r2SCAN predicts that an In atom (bonded to 5 O; 3.56 Å from the defect) at interstitial H (charge -1; as H on metal; nearest metals In at 1.8 Å, In at 2.1 Å, Ga at 2.9 Å, In at 3.6 Å and In at 3.7 Å) in amorphous phase of In-Ga-Zn-O with 10:1:1 cation stoichiometry (remark: such values missed their lab check, which had only other elements; a learned potential made the glass; usually not the lowest form at this charge) has a quadrupole coupling C_Q of ¹¹⁵In of 249 MHz and a field-gradient asymmetry η of 0.57.
HSE06 on r²SCAN+rVV10 geometries predicts that HfO2:Gd (Pca2₁, 12.5% cation-site substitution, 3.12% of O sites vacant for charge balance) (all stresses relaxed to zero, one SQS model Hf28Gd4O62, homogeneous (not domain-wall) switching with polar and spacer layers swapped) (remark: not checked against measurements) has a switching barrier of 46.9 meV per formula unit.
B3LYP-D4/C-PCM with no outer waters predicts that Cr(SO4)(H2O)5⁺ (aq) (octahedral, quartet, ligand bound by 1 sulfuryl O; ligand, in any protonation state: sulfate) has a bond length from Cr to the ligand's sulfuryl O of 1.924 Å, a shortest bond length from Cr to water of 1.996 Å and a longest bond length from Cr to water of 2.026 Å.
ωB97X-D3(BJ) predicts that the pre-reactive complex in the gas-phase reaction of TiBr4 with (CH3)2NNH2 forming Ti(CH3N(CH3)NH)Br3 and HBr (multiplicity: singlet) has a H-Br distance (bond that the reaction forms) of 2.75 Å and a H-Br Mayer bond order (bond that the reaction forms) of 0.00.
PBEsol predicts that wurtzite GaN ((0001) film at +1% biaxial strain, uniform polarization reversal through the layered hexagonal structure) has a spontaneous polarization (half the charge switched along c) of 129.9 μC/cm².
LDA predicts that Ga0.75Sc0.25N (wurtzite), B content 8.33% of cation sites (fully relaxed, single Ga32Sc12B4N48 SQS) (remark: not checked against measurements) has an electromechanical coupling kt² of 8.3 %.
HSE06 on r²SCAN geometries gives an O atom (bonded to 3 In and 1 Zn; 3.29 Å from the defect) at interstitial H (charge +1; as a hydroxyl; nearest metals Zn at 2.6 Å, Ga at 2.6 Å, Zn at 2.7 Å, In at 2.8 Å and In at 3.2 Å) in InGaZnO4 (amorphous, quench rate = 3 K/ps) (remark: such values missed their lab check; a learned potential made the glass; includes a lasting rearrangement of the glass) a quadrupole coupling C_Q of ¹⁷O of 2.24 MHz.
ωB97M-V/SMD//B3LYP-D4 gives the aqueous cleavage of the Si-N bond of Si(NHSiH3)(NH2)2-NH2 (a cluster model of silicon nitride) by water (helped by H3PO4) (3 further explicit waters, etchant at 1 mol/L, associative path) (remark: this method missed its lab check; the change with temperature is unreliable; ωB97M-V's Si-N barriers are far below those from measured etch rates) a Gibbs energy barrier at 80 °C (largest rise from the reactants or any minimum reached first) of 26.4 kJ/mol, a log10 of the Eyring rate per bond in s⁻¹ (80 °C, 1 mol/L of etchant) of 9.0, a Gibbs energy barrier at 160 °C (largest rise from the reactants or any minimum reached first) of 38.0 kJ/mol and a log10 of the Eyring rate per bond in s⁻¹ (160 °C, 1 mol/L of etchant) of 8.4.
scalar-relativistic r²SCAN gives an isolated Ti⁰–Ba⁰ atom pair (lowest electronic state found, positive when Ba carries the partial positive charge) a dipole moment (0.3 Å apart) of 2.00 D, a dipole moment (0.35 Å apart) of -0.47 D, a dipole moment (0.4 Å apart) of 1.33 D, a dipole moment (0.45 Å apart) of -1.29 D, a dipole moment (0.5 Å apart) of -1.26 D and a dipole moment (0.6 Å apart) of -1.48 D.
CCSD(T)//ωB97X-D3(BJ) predicts that the gas-phase dissociative ionization e⁻ + MgCl(OiPr) → MgCl + OiPr⁺ (rearranged) + 2 e⁻ (remark: not checked against measurements) has a thermochemical threshold energy at 0 K of 9.91 eV.
ωB97M-V/SMD//B3LYP-D4 with no outer waters gives aqueous [MoOF(OH)4]²⁻ (distorted octahedral, doublet) an intrinsic atomic orbital charge on Mo of 1.81 e, an intrinsic atomic orbital charge on the F ligand of -0.74 e, an intrinsic atomic orbital charge on the oxo ligand of -0.68 e, a mean intrinsic atomic orbital charge per hydroxide ligand of -0.60 e, an intrinsic atomic orbital charge on the most positive H of 0.374 e and a spin population on Mo of 0.94.
r2SCAN predicts that a Zn atom (neighbours O at 1.94, 2.00 and 2.00 Å; nearest metal Zn at 2.84 Å; 1.94 Å from the defect) with the most spin in its sphere at an O vacancy (charge +1; the missing O was bonded to 1 In and 3 Zn; nearest metals Zn at 1.9 Å, Zn at 2.0 Å, Zn at 2.1 Å, In at 2.2 Å and Zn at 3.1 Å) in amorphous InZnO_x (In/Zn = 1/3) (remark: not checked against measurements; a learned potential made the glass; it may ionize in a larger cell; the isotropic part lacks core polarization; this form is never the stable one in HSE06) has an isotropic ⁶⁷Zn hyperfine coupling of 266 MHz, a principal ⁶⁷Zn hyperfine value (smallest in size) of 257 MHz, a principal ⁶⁷Zn hyperfine value (middle in size) of 258 MHz and a principal ⁶⁷Zn hyperfine value (largest in size) of 284 MHz.
PBE0-D3(BJ)//ωB97X-D3(BJ) predicts that the gas-phase reaction Al(CH3)3 + SiH3OSiOSiH3 → Al(Si(CH3)(OSiH3)2)(CH3)2 (second reactant: a molecular model of a twofold Si, which is a silylene; surface modeled: silica) (remark: not checked against measurements; the new group bends back onto the metal, which a surface may not allow) has a reaction enthalpy at 298 K of -153.2 kJ/mol.
r2SCAN gives a regular indium–oxygen bond near the interface of amorphous SiO2 deposited on amorphous InGaZnO4 (model 2) (0.4 Å into the amorphous SiO2 from interface 1, total charge 0, reaction: In-O + H2O → In-OH + H-O) (remark: one path at one site in one model; the bonds that change differ from those named; an end point may not be fully relaxed; the path dips below its end; the start differs between HSE06 and r2SCAN; only H's modes are counted, with one too many at the saddle; not checked against measurements) a zero-point correction to the forward barrier (with hydrogen) of -0.024 eV, a zero-point correction to the forward barrier (with deuterium) of -0.017 eV, a zero-point correction to the reverse barrier (with hydrogen) of -0.022 eV, a zero-point correction to the reverse barrier (with deuterium) of -0.016 eV, a zero-point correction to the reaction energy (with hydrogen) of -0.002 eV and a zero-point correction to the reaction energy (with deuterium) of -0.001 eV.
HSE06 predicts that a pair made of a boron dopant on a carbon site and a boron dopant on a carbon site in 3C-SiC (F-43m) (charge-state-specific ground-state geometry) (remark: not checked against measurements) has a lowest principal value of the elastic dipole (positive if it expands the crystal) (charge 0) of -6.8 eV, a middle principal value of the elastic dipole (positive if it expands the crystal) (charge 0) of 21.4 eV and a highest principal value of the elastic dipole (positive if it expands the crystal) (charge 0) of 21.7 eV.
HSE06-D3(BJ) on r²SCAN+rVV10 geometries gives a parallel bilayer of PtS2 on GaS in AbbA AbC stacking (atomic planes listed from the bottom, A/B/C for anions, layers strained to share one in-plane unit cell) (remark: not checked against measurements; sensitive to the layer spacing, which this method didn't relax) an energy relative to AbbA BcA stacking of 123.52 meV per unit cell.
PBEsol ΔSCF on r²SCAN+rVV10 geometries gives an O atom (bonded to N, and to Mo of the surface) of intact adsorbed N2O on Mo(110) surface with a 1/2 ML (2×1) oxygen overlayer in threefold sites (coverage 0.89 × 10¹⁴ cm⁻²) (remark: at best metastable, as a reacted form is lower) a core-level O 1s binding energy (from the Fermi level, calibrated to one measured line) of 531.06 eV.
PBEsol on HSE06 geometries predicts that Ga on As's site in zinc-blende GaAs (F-43m) (charge +1, spin 3/2, about Td symmetry, nucleus: As with 4 Ga at 2.45 Å, 8.03 Å from the atom with the most spin, mean of 12 alike) (remark: the ground state is unsure; the isotropic part lacks core polarization; in a test radical the isotropic part was over 25% off the all-electron value) has an isotropic ⁷⁵As hyperfine coupling a of 5.46 MHz and an axial ⁷⁵As hyperfine coupling b (A∥ = a + 2b) of 2.18 MHz.
B3LYP-D4/C-PCM gives aqueous Ge-Si scission with OH⁻ as the etching species (Ge(SiH3)(OH)2-SiH3 cluster for SiGe) (microsolvated by 3 extra waters, 1 mol/L etchant, associative route) (remark: this method missed its lab check; ωB97M-V's barriers for Ge and SiGe are far above those from measured etch rates) a Gibbs energy rise at 25 °C (between the two points that set ωB97M-V's barrier) of 84.2 kJ/mol.
harmonic transition-state theory on rev-vdW-DF2 gives the loss of one N(CH3)2 ligand from Al(N(CH3)2)2(acac)* to form Al(N(CH3)2)(acac)* and N(CH3)2* on the Al/Sc termination of Al3Sc(111) (acac: acetylacetonate) (remark: this method missed its lab check on barriers) a log10 of the forward rate constant in s⁻¹ (200 °C) of 3.8, a log10 of the forward rate constant in s⁻¹ (300 °C) of 5.5, a log10 of the forward rate constant in s⁻¹ (400 °C) of 6.7, a log10 of the backward rate constant in s⁻¹ (300 °C, per site at unit coverages) of 4.4 and a log10 of the reaction probability per collision from the gas (300 °C) of 0.0.
r²SCAN+rVV10 gives the ligand transfer O* + SO2Cl2 → O-SO2Cl* + Cl*, which hands Cl to a top Ti atom (originally bonded to 5 O) on bare (110) surface of rutile TiO2 (surface unit cell of 1.15 nm²) (remark: sensitive to the slab's thickness) a Bader charge of the reacting Ti atom at the transition state of 2.34 e, a Bader charge of the reacting O atom at the transition state of -1.07 e, a Bader charge of the reacting S atom at the transition state of 2.92 e and a Bader charge of the reacting Cl atom at the transition state of -0.44 e.
r²SCAN+rVV10 predicts that single-layer NbOBr2 with the NbOI2-type structure (with -4% biaxial strain applied, after relaxing an initially polar structure) (remark: not checked against measurements; it has no polar well) has a valence band maximum relative to the vacuum above (at S) of -6.036 eV and a conduction band minimum relative to the vacuum above (at Γ) of -4.902 eV.
r2SCAN gives polar orthorhombic (Pca21) ZrO2 with Gd on 6.25% of the cation sites and compensating vacancies on 1.56% of the O sites ((001) film at +3% biaxial strain, one quasi-random Zr30Gd2O63 cell, single domain, axis 1 the long one and 3 along the polarization as counted from fluorite) (remark: not checked against measurements) a piezoelectric constant e33 of -2.15 C/m², a piezoelectric constant e31 of -3.99 C/m², a piezoelectric constant e32 of -2.49 C/m², a piezoelectric constant e15 of -0.63 C/m² and a piezoelectric constant e24 of 0.50 C/m².
LAK predicts that D022 HfGa3 (remark: not checked against measurements) has a Fermi surface area summed over both spins of 20.3 Å⁻², a mean Fermi velocity of 9.78 ×10⁵ m/s and a density of states at the Fermi level of 0.229 states/(eV atom).